Simulation summary

PBE0-1/3 run on wurtzite BeO [P63mc], +2.25% shear strain between [1-100] and [11-20] finished: calculated E_g^dir = 11.20 eV; vs experiment: unstrained BeO (P63mc): band gap = 10.6 eV
r2SCAN run on hexagonal AlV4TiC2 [P-6m2, No. 187] finished: electronic density of states near the Fermi level (within about 0.2 eV) = 0.849 states/eV per atom
HISS run on orthorhombic Co5Ge [Amm2, No. 38] (remark: doubtful: the cell isn't fully relaxed) finished: electronic density of states near the Fermi level (within about 0.4 eV) = 0.249 states/eV per atom, spin polarization P close to the Fermi level = -21.95 %, largest on-site spin moment = 2.014 Bohr magnetons
r2SCAN-L run on trigonal InAl5As3Bi3 [P3m1, No. 156] finished: average volume per atom = 28 A^3/atom
r2SCAN run on MgYIr2Ga2 [P-3m1], -1% biaxial strain in the (0001) plane finished: electronic density of states near the Fermi level (within about 0.2 eV) = 0.258 states/eV per atom, E_strain = 3.607 meV per atom, ⟨σ_∥⟩ (tension positive) = -3.303 GPa
HSE06 run on triclinic Ga2MgS3Se [P1, No. 1] (remark: without LO-TO splitting) finished: maximum zone-center phonon frequency (no LO-TO splitting) = 359 cm⁻¹
PET-OMAD-S (machine-learned potential) run on rhombohedral B5Al2P4As3 [R3m, No. 160] finished: elastic modulus C44 = 62.15 GPa, isotropic Poisson ratio (VRH) = 0.244, empirically estimated Vickers hardness = 10.59 GPa, longitudinal sound velocity v_l (polycrystalline) = 7.487 km/s, transverse acoustic velocity v_T in polycrystalline form = 4.355 km/s, Debye temperature from elastic constants = 588.0 K
HSE06 run on Ga2AlAsSb2 [P3m1], on the lattice of Ga2AlPSb2 finished: calculated E_g^dir = 0.277 eV
SevenNet-0 (machine-learned potential) run on tetragonal Rh2Ta5 [I4/mmm, No. 139] finished: average volume per atom = 17 A^3/atom
HSE06 run on orthorhombic Mo2WTaN4 [Amm2, No. 38] finished: calculated band-gap energy = 0.0 eV
r2SCAN+rVV10 run on CuPSe [Pmn21] finished: calculated band-gap energy = 0.0 eV
HSE06 run on w-BN [P63mc], +2.25% shear strain between [1-100] and [11-20] finished: calculated band-gap energy = 6.4 eV; vs experiment: unstrained BN (hexagonal (α-BN), P63/mmc): band gap = 6.0 eV (approximate)